Task: estimate the DFT-PBE result for rhombohedral AlH3 (R-3c, No. 167) (-2% uniaxial strain parallel to [0001]) (remark: doubtful).
Answer: harmonic mean of the directional hole effective masses 1.770 m_e

Task: estimate the DFT (LDA) result for monoclinic Ga4Al3As7 (Cm, No. 8) (-2.4% biaxial strain parallel to (100)).
Answer: harmonic mean of the directional hole effective masses 0.169 m_e, E_strain 13.34 meV per atom and average in-plane normal stress (+ tensile, − compressive) -4.099 GPa

Q: What does DFT (LDA) give for tetragonal Pb2SnZrS2O4 (I4/m, No. 87)?
A: The harmonic mean of the directional hole effective masses is 0.170 m_e.

Q: What does DFT-PBEsol give for MgZn5STe5 (P3m1)?
A: The harmonic mean of the directional hole effective masses is 0.261 m_e, the polycrystalline shear modulus in the Voigt-Reuss-Hill approximation is 19.98 GPa, the Young's modulus E in the Hill approximation is 52.82 GPa, the C11 is 77.38 GPa and the C12 is 36.76 GPa.